Calculated properties

CoPt4Ni2Cu (space group P4mm)
functional: EAM (force field)
cell volume per atom: 13 Å³/atom

TiSOCl6 (space group P-1)
functional: r2SCAN+D3(BJ)
cell volume per atom: 24 Å³/atom